DFT results

In3P2As (space group P-4m2), P-4m2 order with 22% unlike pairs; DFT-PBEsol; mean atomic volume: 26.2 Å^3/atom
Ba2Mg4Ni2ZnCd (space group P4mm); r2SCAN+rVV10; mean atomic volume: 24.1 Å^3/atom
monoclinic PrCoC₂ (space group Cc, monoclinic); LDA+U; DOS near EF (about ±0.2 eV): 0.293 states/eV per atom; spin polarisation in the vicinity of the Fermi level: 7.98 %; maximum atom-resolved spin moment: 1.927 Bohr magnetons
Fe2Ni4SeS3 (space group Cm); r2SCAN+rVV10; DOS near EF (about ±0.2 eV): 0.530 states/eV per atom
tetragonal Ta₄VMn₅ (space group P4/mmm, tetragonal), (001)-plane biaxial strain: +1%; PET-OMat-S (machine-learned potential); strain energy per atom: 4.041 meV per atom; ⟨σ∥⟩ (tension positive): 4.604 GPa
tetragonal PbSn₄Te₅ (space group I4/m, tetragonal); PET-OMat-S (machine-learned potential); lowest zone-centre optic mode frequency (negative when imaginary): -33.54 cm⁻¹
tetragonal NbCoSe₂ (space group P4̄m2, tetragonal), (001)-plane biaxial strain: +3.6%; DFT (LDA); DOS near EF (about ±0.2 eV): 0.867 states/eV per atom; average electron speed at the Fermi level: 1.527 10⁵ m/s; spin polarisation in the vicinity of the Fermi level: 1.87 %; maximum atom-resolved spin moment: 0.383 Bohr magnetons; magnetocrystalline anisotropy energy E_MCA (positive favors an easy axis): -0.019 meV per atom; MCA energy density (+ easy axis, − easy plane): -0.149 MJ/m³
rhombohedral Ti₅VAlC₃ (space group R3m, rhombohedral), under uniaxial strain of +1% in the [0001] direction; DFT-r2SCAN; DOS near EF (about ±0.2 eV): 0.493 states/eV per atom; spin polarisation in the vicinity of the Fermi level: 45.16 %; maximum atom-resolved spin moment: 1.322 Bohr magnetons